Simulation summary

dissociation step *MoO(OH) → *MoO + *OH on the (111) facet of Mo by r2SCAN+rVV10//rev-vdW-DF2 (remark: the same calculation in rev-vdW-DF2 missed its lab check; no saddle was found on the path) → forward barrier on the proposed reaction coordinate, measured from the adsorbed reactant 0.78 eV
CH₃C(O)NCH* → CH₃C(O)NC* + H* on Ir(111) by rev-vdW-DF2 (remark: this method missed its lab check; no saddle, as the path falls straight to the products) → forward barrier on the proposed reaction coordinate, measured from the adsorbed reactant 0.56 eV
the reaction RhCl(CO)2* → Rh(CO)2* + Cl* on Rh(111) precovered with 6.0 Cl per nm², 1.01 nm² cell by r2SCAN+rVV10//rev-vdW-DF2 (remark: the same calculation in rev-vdW-DF2 missed its lab check on clean surfaces' barriers; an adsorbed state may be short-lived; no saddle, and the path may rise further; the slab's lower magnetic state isn't used) → forward barrier on the proposed reaction coordinate, measured from the adsorbed reactant 2.39 eV
reaction Ru(CH3C(O)CHC(CH2)O)(acac)(CO)2* → Ru(acac)(CO)2* + CH3C(O)CHC(CH2)O* on Ru(0001), acac: acetylacetonate by optB88-vdW//rev-vdW-DF2 (remark: the same calculation in rev-vdW-DF2 missed its lab check; no saddle, as the path falls straight to the products) → forward barrier on the proposed reaction coordinate, measured from the adsorbed reactant 0.47 eV